First-principles data

formula; symmetry; case; theory; remark; formation energy [eV]
orthorhombic HfPdSi; #62; neutral Al_i, 24-atom cell, from the pure elements; DFT-LDA; doubtful: it includes the strain energy of another functional's geometry; 4.21